PBEsol gives the CaY₄Pt₅ (101) surface (P4/mmm, No. 123) (film thickness 10.2 Å) a work function of 3.72 eV.

PET-OMat-S (machine-learned potential) predicts that the (11-20) surface of CaHgBr2 (R-3m) (10.4 Å film) has a surface formation energy of 0.19 J m⁻².